K3PuV2O8 in C2/m, no. 12 / r2SCAN+U / net magnetization 0.36 Bohr magnetons per atom
LaFeGe in P4/nmm / r²SCAN / occupation n_4s per Ge atom 1.4 / band center ε_4s − E_F of occupied Ge states -8.97 eV / occupation n_4p per Ge atom 3.1 / band center ε_4p − E_F of occupied Ge states -2.78 eV
CsPuCl5 in C2/c, no. 15 / r2SCAN+rVV10 / energy above the hull (EAH) 59 meV/atom / cohesive energy E_c 3.80 eV per atom / volumetric mass density 4.15 g/cm^3 / formation energy per atom including spin-orbit coupling -2.239 eV per atom
C8H10F3N3O4 in P1, no. 1 / r2SCAN+rVV10 / mean atomic volume 9.1 Å^3/atom
Sc12Cu5In in Immm, no. 71 / r²SCAN / colour parameter L* 78 / a* (CIELAB colour) 1 / CIELAB b* (+ yellow, − blue) 6 / CIELAB chroma C* 6
V12Pt3Ga in Pmmm / r²SCAN / average Bader charge of V 0.67 e / average Bader charge of Pt -2.31 e / average Bader charge of Ga -1.16 e
BaIr4B4 in P4_2/n, no. 86 / r²SCAN / density of electronic states at ε_F 0.48 per eV per atom
S4I2O15 in P1 / r2SCAN+rVV10 shifted to the HSE06 gap / RI at 589 nm (vibration direction 47° from a) 1.69 / principal refractive index at 589 nm (15° from b) 1.95 / RI at 589 nm (37° from the c axis) 1.99
CoNi2 in Pm / r²SCAN / ΔH_f 0.02 eV per atom
La2Pd3Ag in Pnma, no. 62 / r²SCAN / occupation n_5d per La atom 2.1 / band center ε_5d − E_F of occupied La states -2.37 eV / occupation n_4f per La atom 0.2 / band center ε_4f − E_F of occupied La states -2.41 eV / occupation n_4d per Pd atom 9.3 / band center ε_4d − E_F of occupied Pd states -2.98 eV
V2Mn3Ga3 in Immm, no. 71 / r²SCAN / occupation n_4p per Ga atom 2.6 / band center ε_4p − E_F of occupied Ga states -3.64 eV
MnCuZnGa in F-43m, no. 216 / r²SCAN / density of electronic states at ε_F 0.39 per eV per atom